Task: estimate the r2SCAN+rVV10 result for CsSnTaS5 (P-1, No. 2).
Answer: number of electrons in occupied 3p states per S atom 4.6 and sulfur 3p band centre (filled states only, valence band top at zero) -1.94 eV

Task: estimate the r²SCAN result for Cr3GaC (Pm-3m, No. 221).
Answer: d(log moment)/d(log volume) 1.33 and bulk modulus (K) 146 GPa